When Nb₂W₃ (space group C2/m, no. 12) is calculated with PBEsol, the average Nb-site bond length (8 nearest neighbors) is 2.768 Å.
When Nb₄SeTe₇ (space group Pm, no. 6) is calculated with PBE+D3(BJ), the average Nb-site bond length (8 nearest neighbors) is 2.854 Å.